DFT results

NiCuAl2 [P4/mmm], -0.5% biaxial strain in the (100) plane; DFT (PBE); density of states within about 0.2 eV of the Fermi energy: 0.227 states/eV per atom; ⟨vF⟩: 9.277 10⁵ m/s; strain energy: 0.308 meV atom⁻¹; mean in-plane stress σ∥ (positive = tensile): -0.662 GPa
cobalt nickel silicide CoNi2Si6 [I4/mmm], +2% uniaxial strain along [100]; DFT (PBEsol); density of states within about 0.2 eV of the Fermi energy: 0.176 states/eV per atom
gallium phosphide Ga4P3 [R-3m]; r2SCAN+rVV10 (remark: doubtful); density of states within about 0.2 eV of the Fermi energy: 0.265 states/eV per atom
cubic perovskite LaNiO3, at 2 GPa; DFT (PBE) (remark: doubtful); density of states within about 0.2 eV of the Fermi energy: 0.328 states/eV per atom
WMoP2Br2 [P-6m2], at 4 GPa; PW91; density of states within about 0.2 eV of the Fermi energy: 0.828 states/eV per atom
Ta5SbAs3 [Cm]; DFT (PBEsol); density of states within about 0.2 eV of the Fermi energy: 0.330 states/eV per atom
B20 NiSi [P213], +3.6% uniaxial strain along [111], other dimensions held; DFT (PBE); density of states within about 0.2 eV of the Fermi energy: 0.368 states/eV per atom
Ni-Sn compound Ni3Sn [Pmmn]; DFT (PBEsol) (remark: doubtful); density of states within about 0.2 eV of the Fermi energy: 0.622 states/eV per atom